Crystal & System & Method & Remark & Bader charge of Re (at rest) [e] & Bader volume of Re (at rest) [Å³] & Magnetic moment of Re (at rest) [μB] & Distance from Re to its nearest atom (at rest) [Å] \\
\hline
an extra Re atom in amorphous Ru80P20 & relaxed from the largest voids, mean over sites & r2SCAN meta-GGA & a learned potential made the glass & 0.46 & 13.8 & 0 & 2.44 \\